Calculated properties

At the r2SCAN level, lanthanum nickel boride (La3Ni7B2) (R-3m) shows an interband imaginary permittivity ε″ at 0.5 eV of 44, an interband imaginary permittivity ε″ at 0.75 eV of 36, an interband imaginary permittivity ε″ at 1 eV of 40, an interband imaginary permittivity ε″ at 1.25 eV of 35, an interband imaginary permittivity ε″ at 1.5 eV of 29 and an interband imaginary permittivity ε″ at 2 eV of 22.
According to r2SCAN+rVV10, P1 Si1 Te2 Y4 (P2/m) has a mean Bader atomic volume of yttrium of 16.2 Å³, a mean Bader atomic volume of silicon of 34.6 Å³, a mean Bader atomic volume of phosphorus of 32.4 Å³ and a mean Bader atomic volume of tellurium of 39.8 Å³.
According to r2SCAN, As2 O8 Sr1 Zr1 (P-3m1) has a bulk modulus B0 of 74 GPa.
At the r2SCAN level, C2 Te1 Y4 (Cmcm) shows a formation energy per atom of -0.78 eV atom⁻¹.
At the r2SCAN level, nickel gallium silicide (Ni6GaSi) (P4/mmm) shows a volume per atom of 10.7 Å3/atom.
According to r2SCAN, Y4Ga2Ge5 (P2/m) has a C44 of 62.1 GPa, a C55 of 52.3 GPa, a C66 of 66.9 GPa, a C15 of 2.8 GPa, a C25 of -2.7 GPa and a C35 of 1.5 GPa.
According to r2SCAN, TaW4Mo (P21/m) has a shortest W–W distance of 2.71 Å, a W–Mo nearest-neighbor distance of 2.74 Å and a Ta–Mo nearest-neighbor distance of 2.75 Å.
According to r2SCAN, Na2TlGaF6 (R3) has an n-type DOS effective mass of 0.82 m₀, an effective density of states in the conduction band at 300 K of 1.9e+19 cm⁻³, an energy separation to the next conduction band of 2.39 eV, a mh of 6.0 m₀, a valence band DOS mass of 18 m₀ and an effective density of states in the valence band at 300 K of 2e+21 cm⁻³.
At the r2SCAN level, intermetallic CaCuIn (P-62m) shows a 3d orbital population per Cu atom (occupied states) of 9.8, a band center ε_3d − EF of occupied Cu states of -3.04 eV, a 5s orbital population per In atom (occupied states) of 1.4, a band center ε_5s − EF of occupied In states of -5.43 eV, a 5p orbital population per In atom (occupied states) of 2.8 and a band center ε_5p − EF of occupied In states of -2.28 eV.
According to r2SCAN, Ni5GaAs2 (Immm) has a N(EF) of 0.68 per eV per atom.
According to r2SCAN+rVV10, AuGeTe2 (Pmm2) has a C44 of 14.5 GPa, a C55 of 53.2 GPa and a C66 of 20.6 GPa.
At the r2SCAN+rVV10 level, Ir1 La6 P2 S3 (C2/m) shows a reflectance trough wavelength of 740 nm and a dip reflectivity R_dip of 12 %.
According to r2SCAN, Al1 Na1 O1 S1 (Pmc2_1) has an Al–O nearest-neighbor distance of 1.75 Å, an Al–S nearest-neighbor distance of 2.28 Å and a Na–O nearest-neighbor distance of 2.41 Å.
According to r2SCAN+rVV10, C13H17N3O4 (P-1) has a H–N nearest-neighbor distance of 1.03 Å, a C–H nearest-neighbor distance of 1.08 Å, an O–N nearest-neighbor distance of 1.24 Å, a C–O nearest-neighbor distance of 1.26 Å, a C–N nearest-neighbor distance of 1.30 Å and a shortest C–C distance of 1.36 Å.
At the r2SCAN+rVV10 level, Cd1 Hg1 Se1 Te1 (R3m) shows a PDOS(EF) of mercury 5d orbitals per eV per atom of Hg of 0.001, a PDOS(EF) of cadmium 4d orbitals per eV per atom of Cd of 0.00, a PDOS(EF) of tellurium 5s orbitals per eV per atom of Te of 0.00, a PDOS(EF) of tellurium 5p orbitals per eV per atom of Te of 0.008 and a PDOS(EF) of selenium 4p orbitals per eV per atom of Se of 0.001.
According to r2SCAN, intermetallic Mg3ZnIn12 (P4/mmm) has a formation energy per atom of -0.03 eV atom⁻¹.
According to r2SCAN+U, RbCa2NpBr8 (P2/m) has a calculated VBM–CBM gap of 2.79 eV.
According to r2SCAN, NiIr7 (Fm-3m) has a volume per atom of 13.9 Å3/atom.
At the r2SCAN level, intermetallic TiMn2Ga4 (I4/mmm) shows a reflectivity for light of wavelength 450 nm of 48 %, a reflectivity for light of wavelength 550 nm of 50 %, a reflectivity for light of wavelength 633 nm of 48 % and a reflectivity for light of wavelength 650 nm of 48 %.
At the r2SCAN level, calcium rhodium oxide (CaRh2O6) (P-31m) shows a 4d orbital population per Rh atom (occupied states) of 6.7, an occupied Rh 4d band centre relative to the VBM of -4.10 eV, a 2p orbital population per O atom (occupied states) of 4.8 and an occupied O 2p band centre relative to the VBM of -3.40 eV.
According to r2SCAN, AgCrS2 (R-3m) has a magnetization M of 0.00 μB per atom.
At the r2SCAN+rVV10 level, Bi3 Se2 Te2 (C2/m) shows a C11 of 44.7 GPa, a C12 of 22.4 GPa, a C13 of 20.7 GPa, a C22 of 40.9 GPa, a C23 of 25.9 GPa and a C33 of 59.4 GPa.
According to r2SCAN shifted to the HSE06 gap+SOC, lead tin iodide (PbSn2I6) (R-3m) has a calculated excess of the optical onset over the energy gap of 0.33 eV, an energy at which direct absorption first reaches 10 per micrometre of 2.76 eV, a direct optical absorption coefficient α at λ = 589 nm of 0.51 per μm and a limiting efficiency of a 0.5-micrometre-thick solar cell based on the direct absorption spectrum of 17.8 %.
At the r2SCAN level, bismuth scandium sulfide (BiSc6S4) (Cmcm) shows a 3p orbital population per S atom (occupied states) of 4.7 and a band center ε_3p − EF of occupied S states of -5.71 eV.